Calculated properties

[r²SCAN with HSE06 band edges] Zn2As2O7 (#15), As vacancy, 8f site at (0.1, 0.0, 0.31), most favorable growth conditions for the defect: formation energy with Fermi level in mid gap = 6.03 eV
[r²SCAN+rVV10 with HSE06 band edges] BiInSe3 (bismuth indium selenide) (#160), Mg on the In site, at the defect's most favorable μ limit: formation energy with Fermi level in mid gap = 0.31 eV
[r2SCAN] Au4In intermetallic (#12), (20-1)-oriented surface, terminated by a half-occupied layer of In over Au: work function = 4.60 eV
[r²SCAN+rVV10] NaCl-type HoPo(100) surface, terminated by HoPo over HoPo: work function = 3.34 eV
[HSE06] Bi3ScSe6 (bismuth scandium selenide) (#11), (001)-oriented surface, terminated by Se over Se, Bi and Bi, from the bulk band edges: electron affinity = 4.75 eV
[r2SCAN] IrPS (#198), self-trapped electron (remark: no self-trapped carrier was found): trapping energy = 0.00 eV
[r²SCAN with HSE06 band edges] Ba3Sr4O7 (barium strontium oxide) (#71), La on the Sr site, 4i site at (0, 0, 0.43), under the growth conditions most favorable for the defect: formation energy with Fermi level in mid gap = -1.43 eV
[r2SCAN] Ti2Pt2GaBi intermetallic (#122), (112)-oriented surface, terminated by a half-occupied layer of Ti over Ti and Pt, from the bulk band edges: ionization potential = 3.71 eV
[r2SCAN] La5Ge6 (lanthanum germanide) (#65), (001)-oriented surface, terminated by La2Ge4 over La3Ge2: work function = 3.54 eV
[r2SCAN] CsN3O4(010) surface (#29), terminated by Cs over O, O and N, from the bulk band edges: ionization potential = 6.14 eV
[r²SCAN+rVV10] Zn0.743Pb0.257Te (#216), random alloy (remark: The cell didn't keep the structure that is given, since its atoms moved up to 1.6 Å from their sites and it was strained by 7%, so its values are those of a distorted form): energy of formation = -0.42 eV per atom
[r²SCAN with HSE06 band edges] SrCuSF (P4/nmm), Cl on S's site, in the growth that favours it most: formation energy with Fermi level at valence band top (charge +1) = 0.45 eV, formation energy with Fermi level at valence band top (charge 0) = 3.03 eV, formation energy with Fermi level at valence band top (charge -1) = 4.91 eV
[r2SCAN] monoclinic HfO2 (P21/c), N on O's site (remark: the host may rearrange around N_O(+6); N_O(+6) may not be converged; N_O(+5) may not be converged): transition level above valence band (+6/+5) = -0.72 eV
[r²SCAN with HSE06 band edges] tetragonal PtS, Br on the S site (remark: further charges may be stable): transition level above valence band (+1/0) = 1.63 eV, transition level below conduction band (+1/0) = 0.02 eV
[r²SCAN with HSE06 band edges] AlN (aluminum nitride), interstitial Pd: unpaired electrons (charge +4) = 0.00, unpaired electrons (charge +3) = 1, unpaired electrons (charge +2) = 2, unpaired electrons (charge +1) = 1, unpaired electrons (charge 0) = 0.00, unpaired electrons (charge -1) = 1
[r²SCAN+rVV10 with HSE06 band edges] AgMg2InTe4 (silver magnesium indium telluride) (#121), F on the Te site: transition level above valence band (+1/0) = 1.09 eV, transition level below conduction band (+1/0) = 0.96 eV, transition level above valence band (0/-1) = 1.16 eV, transition level below conduction band (0/-1) = 0.89 eV
[HSE06] K2Mg(CO3)2·4H2O (P21/c), (10-1) surface, ending in H over H, O2H2, O and KC, from the bulk band edges: electron affinity = -0.28 eV
[r²SCAN+U] BiCoSeO6 (P-31c), (0001) surface, ending in half a plane of Bi over 3 O, from the bulk band edges: electron affinity = 2.99 eV
[r²SCAN with HSE06 band edges] Y3ONS2 (C2/m), Eu on Y's site, site 4i at 0.2 0 0.67: zero phonon line (hole capture at charge -1) = 1.94 eV, relaxation energy (hole capture at charge -1) = 0.43 eV, mean phonon energy (hole capture at charge -1) = 46 meV, lower bound on the Huang Rhys factor (hole capture at charge -1) = 9.3, classical barrier to nonradiative capture (hole capture at charge -1) = 1.34 eV, emission peak if radiative (hole capture at charge -1) = 1.51 eV
[HSE06] Ag5SbS4(110) surface (#36), terminated by a half-occupied layer of Ag over a half-occupied layer of S, a half-occupied layer of S, a half-occupied layer of Ag and Ag, from the bulk band edges: electron affinity = 4.59 eV
[r²SCAN+rVV10 with HSE06 band edges] MgCdZn2Se4 (magnesium cadmium zinc selenide) (#121), In on the Cd site, at the defect's most favorable μ limit (remark: further charges may be stable): formation energy with Fermi level at valence band top (charge +1) = -1.37 eV, formation energy with Fermi level at valence band top (charge -1) = 3.80 eV
[r2SCAN] Bi6O8S (R-3), (01-12) surface, ending in BiO over O: tensile surface stress averaged over directions = 0.3 N/m
[r2SCAN] monoclinic Cr3Se4 (#12): net moment = 1.43 μB per atom
[r2SCAN] CaPtSi (calcium platinum silicide) (#198), (100)-oriented surface, terminated by Si over Ca: outer atoms move out from slab middle (Si) = -0.01 Å